Simulation summary

PBEsol+DMFT predicts that Mo6Co7 (R-3m) (+0.8% uniaxial strain along [0001]) has a largest long-lived d-shell local moment in the paramagnetic state of 0.513 μB, a max. d-shell μ_inst of 1.803 μB and a m*/m_band of 1.430.

PBEsol predicts that intermetallic V3Mo5 (No. 123) has a density of electronic states g(E) within roughly 0.2 eV on either side of the Fermi level of 0.580 states/eV per atom.